Calculated properties

MACE-MPA-0 (machine-learned potential) gives Al8P5BiAs2 (Pm) a V/N of 22.4 A^3/atom.

r²SCAN+D3(BJ)+SOC gives a Ta-on-Ag substitution in CuAl2-type AgIn2 (on 1 of 8 sublattice sites) an energy of substitution of 1.45 eV.

PBEsol gives a neutral Se vacancy (site 1 of 2) in Cd5ZnS2Se4 (P31m) (36-site supercell) a calculated maximum bandgap in the neighbourhood of the Fermi energy of 1.396 eV and a calculated HOMO-LUMO energy gap ΔE_HL of 1.396 eV.

In experiments on Pt (Fm-3m), the mean surface energy is 2.28 J/m² (at the melting point). r²SCAN+SOC gives a Pt(0 0 1) slab (9.8-Å-thick slab) a surface energy of 2.08 J/m^2.

r²SCAN+rVV10 predicts that the Co-Cu-Al compound CoCuAl2 (Cmme) has a formation energy from the elements of -0.36 eV atom⁻¹.

WC predicts that the (110) surface of Ta2AuAl (P4mm) (4.0 Å film) has a N(E) within ~0.2 eV of E_F of 0.923 states/eV per atom.

r2SCAN predicts that a neutral Ni-on-Pt antisite in Rh2PtNiAl4 (R-3m) (32-atom cell, from the pure elements) has a formation energy of 0.85 eV.

SG4 gives a neutral As vacancy in Ti2NAs (R3m) (28-atom simulation cell, with respect to the elemental phases) (remark: doubtful: it includes the strain energy of another functional's geometry) a formation energy of 2.54 eV.